Calculated properties

NaErO2 in C2/c by r²SCAN => rms displacement along one axis at 298 K (Na) 0.107 Å, rms displacement along one axis at 298 K (Er) 0.063 Å, rms displacement along one axis at 298 K (O) 0.075 Å
In4Sn3O12 in P1 by r²SCAN => rms displacement along one axis at 298 K (In) 0.069 Å, rms displacement along one axis at 298 K (Sn) 0.064 Å, rms displacement along one axis at 298 K (O) 0.082 Å
SrRuO4 in I41/amd by r²SCAN => rms displacement along one axis at 298 K (Sr) 0.109 Å, rms displacement along one axis at 298 K (Ru) 0.106 Å, rms displacement along one axis at 298 K (O) 0.143 Å
ZrSnO4 in C2/c by r²SCAN => rms displacement along one axis at 298 K (Zr) 0.059 Å, rms displacement along one axis at 298 K (Sn) 0.056 Å, rms displacement along one axis at 298 K (O) 0.074 Å
wurtzite-stannite copper cadmium tin sulfide by r²SCAN => rms displacement along one axis at 298 K (Cu) 0.133 Å, rms displacement along one axis at 298 K (Cd) 0.123 Å, rms displacement along one axis at 298 K (Sn) 0.097 Å, rms displacement along one axis at 298 K (S) 0.104 Å
VSiO3 in C2/c by r2SCAN+U => rms displacement along one axis at 298 K (V) 0.063 Å, rms displacement along one axis at 298 K (Si) 0.058 Å, rms displacement along one axis at 298 K (O) 0.072 Å
triclinic potassium gadolinium molybdate by r²SCAN => rms displacement along one axis at 298 K (K) 0.126 Å, rms displacement along one axis at 298 K (Gd) 0.084 Å, rms displacement along one axis at 298 K (Mo) 0.089 Å, rms displacement along one axis at 298 K (O) 0.113 Å
MnScIrO6 in P-31c by r2SCAN+U => rms displacement along one axis at 298 K (Mn) 0.059 Å, rms displacement along one axis at 298 K (Sc) 0.074 Å, rms displacement along one axis at 298 K (Ir) 0.052 Å, rms displacement along one axis at 298 K (O) 0.074 Å
Ba2PCl in R-3m by r2SCAN+rVV10 => rms displacement along one axis at 298 K (Ba) 0.111 Å, rms displacement along one axis at 298 K (P) 0.113 Å, rms displacement along one axis at 298 K (Cl) 0.143 Å
Na2Ho2B2TeO10 in P21/c by r²SCAN => rms displacement along one axis at 298 K (Na) 0.128 Å, rms displacement along one axis at 298 K (Ho) 0.065 Å, rms displacement along one axis at 298 K (B) 0.076 Å, rms displacement along one axis at 298 K (Te) 0.060 Å, rms displacement along one axis at 298 K (O) 0.087 Å
Gd2Ge2O7 (gadolinium pyrogermanate) in P41212 by r²SCAN => rms displacement along one axis at 298 K (Gd) 0.069 Å, rms displacement along one axis at 298 K (Ge) 0.067 Å, rms displacement along one axis at 298 K (O) 0.093 Å
vacancy-ordered double perovskite Cs2PdI6 by r2SCAN+rVV10 => rms displacement along one axis at 298 K (Cs) 0.173 Å, rms displacement along one axis at 298 K (Pd) 0.126 Å, rms displacement along one axis at 298 K (I) 0.168 Å
MgF2 (magnesium fluoride) in Pbcn by r²SCAN => rms displacement along one axis at 298 K (Mg) 0.076 Å, rms displacement along one axis at 298 K (F) 0.089 Å
NaCdAlF6 in Pnma by r²SCAN => rms displacement along one axis at 298 K (Na) 0.129 Å, rms displacement along one axis at 298 K (Cd) 0.094 Å, rms displacement along one axis at 298 K (Al) 0.084 Å, rms displacement along one axis at 298 K (F) 0.118 Å
ZrGeSe3S in Cmc21 by r2SCAN+rVV10 => rms displacement along one axis at 298 K (Zr) 0.089 Å, rms displacement along one axis at 298 K (Ge) 0.100 Å, rms displacement along one axis at 298 K (Se) 0.103 Å, rms displacement along one axis at 298 K (S) 0.112 Å
CaMo2O4 in Pmmn by r2SCAN+U => rms displacement along one axis at 298 K (Ca) 0.083 Å, rms displacement along one axis at 298 K (Mo) 0.066 Å, rms displacement along one axis at 298 K (O) 0.079 Å
La3FeGaS7 in P63 by r²SCAN => rms displacement along one axis at 298 K (La) 0.098 Å, rms displacement along one axis at 298 K (Fe) 0.109 Å, rms displacement along one axis at 298 K (Ga) 0.095 Å, rms displacement along one axis at 298 K (S) 0.099 Å
CaCu(AsO4)(OH) (calcium copper arsenate hydroxide) in P212121 by r²SCAN => rms displacement along one axis at 298 K (Ca) 0.087 Å, rms displacement along one axis at 298 K (Cu) 0.084 Å, rms displacement along one axis at 298 K (H) 0.140 Å, rms displacement along one axis at 298 K (As) 0.070 Å, rms displacement along one axis at 298 K (O) 0.093 Å
NiCoGeO4 in Imma by r2SCAN+U => rms displacement along one axis at 298 K (Ni) 0.064 Å, rms displacement along one axis at 298 K (Co) 0.066 Å, rms displacement along one axis at 298 K (Ge) 0.056 Å, rms displacement along one axis at 298 K (O) 0.070 Å
Sr6Sb2AsP in P21/c by r2SCAN+rVV10 => rms displacement along one axis at 298 K (Sr) 0.137 Å, rms displacement along one axis at 298 K (Sb) 0.135 Å, rms displacement along one axis at 298 K (As) 0.109 Å, rms displacement along one axis at 298 K (P) 0.108 Å
BiInO3 in Pna21 by r²SCAN => rms displacement along one axis at 298 K (Bi) 0.082 Å, rms displacement along one axis at 298 K (In) 0.072 Å, rms displacement along one axis at 298 K (O) 0.091 Å
anhydrite-type sodium perchlorate by r²SCAN => rms displacement along one axis at 298 K (Na) 0.152 Å, rms displacement along one axis at 298 K (Cl) 0.122 Å, rms displacement along one axis at 298 K (O) 0.168 Å
CsHoS2 in R-3m by r2SCAN+rVV10 => rms displacement along one axis at 298 K (Cs) 0.123 Å, rms displacement along one axis at 298 K (Ho) 0.085 Å, rms displacement along one axis at 298 K (S) 0.091 Å
CaMg2N2 (calcium magnesium nitride) in P-3m1 by r²SCAN => rms displacement along one axis at 298 K (Ca) 0.080 Å, rms displacement along one axis at 298 K (Mg) 0.072 Å, rms displacement along one axis at 298 K (N) 0.073 Å